Computed values

| Crystal | Symmetry | Functional | Result |
|---|---|---|---|
| AgNb2Te4 | Pm | r2SCAN+rVV10 | partial DOS of Ag 4d states at EF per eV and Ag atom 0.085; partial DOS of Nb 4d states at EF per eV and Nb atom 0.87; partial DOS of Te 5s states at EF per eV and Te atom 0.010; partial DOS of Te 5p states at EF per eV and Te atom 0.27 |
| AlZnAuNb | No. 47 | r²SCAN | partial DOS of Nb 4d states at EF per eV and Nb atom 1.37; partial DOS of Au 5d states at EF per eV and Au atom 0.21; partial DOS of Zn 3d states at EF per eV and Zn atom 0.013; partial DOS of Al 3p states at EF per eV and Al atom 0.12 |
| SnPd | No. 194 | r²SCAN | partial DOS of Pd 4d states at EF per eV and Pd atom 0.28; partial DOS of Sn 5s states at EF per eV and Sn atom 0.067; partial DOS of Sn 5p states at EF per eV and Sn atom 0.50 |
| AlAuY2 | No. 123 | r²SCAN | partial DOS of Y 4d states at EF per eV and Y atom 0.60; partial DOS of Au 5d states at EF per eV and Au atom 0.092; partial DOS of Al 3p states at EF per eV and Al atom 0.30 |
| Sc5Co2Te | I4/mcm | r²SCAN | partial DOS of Sc 3d states at EF per eV and Sc atom 0.62; partial DOS of Co 3d states at EF per eV and Co atom 0.59; partial DOS of Te 5s states at EF per eV and Te atom 0.005; partial DOS of Te 5p states at EF per eV and Te atom 0.057 |
| AuFeSb6 | No. 12 | r2SCAN+rVV10 | partial DOS of Fe 3d states at EF per eV and Fe atom 0.72; partial DOS of Au 5d states at EF per eV and Au atom 0.20; partial DOS of Sb 5s states at EF per eV and Sb atom 0.058; partial DOS of Sb 5p states at EF per eV and Sb atom 0.25 |
| CuPdHf | No. 129 | r²SCAN | partial DOS of Hf 5d states at EF per eV and Hf atom 0.49; partial DOS of Pd 4d states at EF per eV and Pd atom 0.096; partial DOS of Cu 3d states at EF per eV and Cu atom 0.045 |
| Cu2Y2P3 | No. 12 | r²SCAN | partial DOS of Y 4d states at EF per eV and Y atom 0.067; partial DOS of Cu 3d states at EF per eV and Cu atom 0.021; partial DOS of P 3p states at EF per eV and P atom 0.039 |
| Ga3ZnBa6 | No. 11 | r²SCAN | partial DOS of Ba 5d states at EF per eV and Ba atom 0.66; partial DOS of Zn 3d states at EF per eV and Zn atom 0.005; partial DOS of Ga 4s states at EF per eV and Ga atom 0.032; partial DOS of Ga 4p states at EF per eV and Ga atom 0.49 |
| IrPd3Te8 | No. 12 | r2SCAN+rVV10 | partial DOS of Pd 4d states at EF per eV and Pd atom 0.22; partial DOS of Ir 5d states at EF per eV and Ir atom 0.21; partial DOS of Te 5s states at EF per eV and Te atom 0.022; partial DOS of Te 5p states at EF per eV and Te atom 0.31 |
| NiNbSe3 | No. 11 | r2SCAN+rVV10 | partial DOS of Ni 3d states at EF per eV and Ni atom 0.83; partial DOS of Nb 4d states at EF per eV and Nb atom 0.38; partial DOS of Se 4p states at EF per eV and Se atom 0.29 |
| PdNi2Cr | No. 123 | r²SCAN | partial DOS of Cr 3d states at EF per eV and Cr atom 0.51; partial DOS of Ni 3d states at EF per eV and Ni atom 0.91; partial DOS of Pd 4d states at EF per eV and Pd atom 0.46 |
| Mg2CaBaGe2 | No. 164 | r²SCAN | partial DOS of Ba 5d states at EF per eV and Ba atom 0.20; partial DOS of Ca 3d states at EF per eV and Ca atom 0.064; partial DOS of Ge 4s states at EF per eV and Ge atom 0.005; partial DOS of Ge 4p states at EF per eV and Ge atom 0.094 |
| SnZrSc2C | No. 123 | r²SCAN | partial DOS of Sc 3d states at EF per eV and Sc atom 0.71; partial DOS of Zr 4d states at EF per eV and Zr atom 0.93; partial DOS of Sn 5s states at EF per eV and Sn atom 0.002; partial DOS of Sn 5p states at EF per eV and Sn atom 0.021; partial DOS of C 2p states at EF per eV and C atom 0.053 |
| Pt3NaB | No. 191 | r²SCAN | partial DOS of Pt 5d states at EF per eV and Pt atom 0.31; partial DOS of B 2p states at EF per eV and B atom 0.12 |
| Pt7InGe2Bi2 | No. 139 | r²SCAN | partial DOS of Bi 6p states at EF per eV and Bi atom 0.50 |
| Zn7NiLa2 | No. 115 | r²SCAN | partial DOS of La 5d states at EF per eV and La atom 1.52; partial DOS of La 4f states at EF per eV and La atom 0.11; partial DOS of Ni 3d states at EF per eV and Ni atom 0.66; partial DOS of Zn 3d states at EF per eV and Zn atom 0.012 |
| Hf2FeCo | P4/mmm | r²SCAN | partial DOS of Hf 5d states at EF per eV and Hf atom 0.33; partial DOS of Fe 3d states at EF per eV and Fe atom 0.43; partial DOS of Co 3d states at EF per eV and Co atom 0.19 |
| Au6AgV | No. 123 | r²SCAN | partial DOS of V 3d states at EF per eV and V atom 2.44; partial DOS of Ag 4d states at EF per eV and Ag atom 0.034; partial DOS of Au 5d states at EF per eV and Au atom 0.17 |
| Ca3LaPt4 | P4/mmm | r²SCAN | partial DOS of Ca 3d states at EF per eV and Ca atom 0.22; partial DOS of La 5d states at EF per eV and La atom 0.64; partial DOS of La 4f states at EF per eV and La atom 0.034; partial DOS of Pt 5d states at EF per eV and Pt atom 0.094 |
| GaCuLaGe2 | No. 119 | r²SCAN | partial DOS of La 5d states at EF per eV and La atom 0.61; partial DOS of La 4f states at EF per eV and La atom 0.16; partial DOS of Cu 3d states at EF per eV and Cu atom 0.15; partial DOS of Ga 4s states at EF per eV and Ga atom 0.090; partial DOS of Ga 4p states at EF per eV and Ga atom 0.16; partial DOS of Ge 4s states at EF per eV and Ge atom 0.066 |
| LuCd3 | Cmcm | r²SCAN | partial DOS of Lu 5d states at EF per eV and Lu atom 0.87; partial DOS of Lu 4f states at EF per eV and Lu atom 0.001; partial DOS of Cd 4d states at EF per eV and Cd atom 0.009 |
| Al3SrSi | No. 107 | r²SCAN | partial DOS of Sr 4d states at EF per eV and Sr atom 0.35; partial DOS of Al 3p states at EF per eV and Al atom 0.20; partial DOS of Si 3p states at EF per eV and Si atom 0.20 |
| Ga5CoTm | No. 123 | r²SCAN | partial DOS of Tm 5d states at EF per eV and Tm atom 0.28; partial DOS of Co 3d states at EF per eV and Co atom 0.51; partial DOS of Ga 4s states at EF per eV and Ga atom 0.031; partial DOS of Ga 4p states at EF per eV and Ga atom 0.16 |
| AuRu2Y5 | No. 140 | r²SCAN | partial DOS of Y 4d states at EF per eV and Y atom 0.82; partial DOS of Ru 4d states at EF per eV and Ru atom 0.33; partial DOS of Au 5d states at EF per eV and Au atom 0.056 |
| YbNi2 | Fd-3m | r²SCAN | partial DOS of Yb 5d states at EF per eV and Yb atom 0.27; partial DOS of Yb 4f states at EF per eV and Yb atom 3.06; partial DOS of Ni 3d states at EF per eV and Ni atom 0.71 |
| SnIn3Ba2 | No. 8 | r²SCAN | partial DOS of Ba 5d states at EF per eV and Ba atom 0.43; partial DOS of In 5s states at EF per eV and In atom 0.042; partial DOS of In 5p states at EF per eV and In atom 0.28; partial DOS of Sn 5s states at EF per eV and Sn atom 0.045; partial DOS of Sn 5p states at EF per eV and Sn atom 0.31 |
| MgPt4Ga2Al | R-3m | r²SCAN | partial DOS of Pt 5d states at EF per eV and Pt atom 0.18; partial DOS of Ga 4s states at EF per eV and Ga atom 0.048; partial DOS of Ga 4p states at EF per eV and Ga atom 0.21; partial DOS of Al 3p states at EF per eV and Al atom 0.12 |
| CrFe6Ge | Pm-3 | r²SCAN | partial DOS of Cr 3d states at EF per eV and Cr atom 0.62; partial DOS of Fe 3d states at EF per eV and Fe atom 0.52; partial DOS of Ge 4s states at EF per eV and Ge atom 0.028; partial DOS of Ge 4p states at EF per eV and Ge atom 0.28 |
| Ba2IrAl2 | R-3m | r²SCAN | partial DOS of Ba 5d states at EF per eV and Ba atom 0.72; partial DOS of Ir 5d states at EF per eV and Ir atom 0.37; partial DOS of Al 3p states at EF per eV and Al atom 0.34 |
| Bi2Ga2Zn | No. 127 | r²SCAN | partial DOS of Zn 3d states at EF per eV and Zn atom 0.007; partial DOS of Ga 4s states at EF per eV and Ga atom 0.092; partial DOS of Ga 4p states at EF per eV and Ga atom 0.46; partial DOS of Bi 6s states at EF per eV and Bi atom 0.037; partial DOS of Bi 6p states at EF per eV and Bi atom 0.49 |
| Bi3La4Sr2N2 | No. 139 | r2SCAN+rVV10 | partial DOS of Sr 4d states at EF per eV and Sr atom 0.065; partial DOS of La 5d states at EF per eV and La atom 0.57; partial DOS of La 4f states at EF per eV and La atom 0.048; partial DOS of Bi 6s states at EF per eV and Bi atom 0.002; partial DOS of Bi 6p states at EF per eV and Bi atom 0.10; partial DOS of N 2p states at EF per eV and N atom 0.032 |